Crystal, Symmetry, System, Method, Remark, Result
BiIn2GaS6, "P2_1/m, No. 11", "S vacancy defect, Wyck. 2e, frac. coords 0.01 0.25 0.78, defect's lowest-energy growth limit", r2SCAN+rVV10 with HSE06 band edges, further charges may be stable, energy of defect formation with the Fermi level at the gap centre 1.14 eV
Fe3SnGe(0001) surface, "R-3m, No. 166", terminated by a half layer of Sn over Fe3Ge, r2SCAN meta-GGA, -, vacuum work function 4.70 eV
ordered Hf0.5Zr0.5O2, "Pc, No. 7", "defect pair of a Sr substitutional on Hf and an O vacancy defect, ordered alloy", HSE06 hybrid DFT, the host may rearrange around Sr_Hf–v_O(+2), transition level (2+/0) above E_v 0.84 eV; transition level (2+/0) below E_c 4.75 eV
TlCdBr3(101) surface, "Pnma, No. 62", "terminated by Br over Tl, from the bulk band edges", r2SCAN+rVV10, -, CBM depth below vacuum 3.51 eV
K2Zr(BO3)2, R-3m, O vacancy, r2SCAN with HSE06 band edges, -, double donor level (2+/1+) above E_v 2.76 eV; double donor level (2+/1+) below E_c 2.54 eV; donor level (1+/0) above E_v 3.03 eV; donor level (1+/0) below E_c 2.27 eV; acceptor level (0/1−) above E_v 4.92 eV; acceptor level (0/1−) below E_c 0.38 eV
BaWO4(001) surface, "P2_1/c, No. 14", "terminated by O over 2 O, from the bulk band edges", r2SCAN meta-GGA, -, CBM depth below vacuum 1.85 eV
Cs5Nb2S4Cl9, Immm, "Nb vacancy, in the growth that favours it most", r2SCAN+rVV10 with HSE06 band edges, further charges may be stable, energy of defect formation with the Fermi level at the gap centre 1.75 eV
Mg4SnSe6, "Cc, No. 9", Mg on the Sn site, DD-RSH-CAM, further charges may be stable, transition level (0/2−) above E_v 1.84 eV; transition level (0/2−) below E_c 1.49 eV
CsAg3Se2(001) surface, "C2/m, No. 12", terminated by Cs over Se, r2SCAN+rVV10, -, surface energy γ 0.38 J/m^2
BaIn2P2(100) surface, "P2_1/m, No. 11", terminated by In over P, r2SCAN+rVV10, -, surface energy γ 0.91 J/m^2
CaTaO2N(110) surface, "Pmc2_1, No. 26", "terminated by O (out of Ca2ON) over Ta, ON, Ca2N (out of Ca2ON) and O, from the bulk band edges", HSE06 hybrid DFT, -, CBM depth below vacuum 1.65 eV
CaWO4, I41/a, Li on Ca's site, r2SCAN with HSE06 band edges, -, emission linewidth at 300 K for electron capture by the 0 charge state 0.69 eV